{"formula": "adsorbate-free Rh (111) facet", "case": "surface Rh atom (bonded to 9 Rh, and to 2 O of the adsorbate; 0.1 Å above the adsorbate-free surface's top heavy atom; one of 2 alike) beside intact adsorbed RuO4, coverage 1.01 per nm²", "xc": "r²SCAN+rVV10", "remark": "partly dissociated, with a bond stretched by over 18%; at best metastable, as a reacted form is lower", "shortest bond length Rh-Rh [Å]": 2.63, "longest bond length Rh-Rh [Å]": 2.91, "shortest bond length Rh-O (to the adsorbate) [Å]": 2.04, "longest bond length Rh-O (to the adsorbate) [Å]": 2.06}